At the r2SCAN on HSE06 geometries level, a carbon–nitrogen defect pair (C_Si–N_Si) in diamond cubic Si (Fd-3m) (charge 0, spin 1/2, about C3v symmetry, nucleus: Si with 4 Si at 2.35 to 2.36 Å, 4.03 Å from the atom with the most spin, mean of 3 alike) (remark: sensitive to the k-mesh) shows a net spin on the atom (in its Voronoi cell) of 0.001 electrons.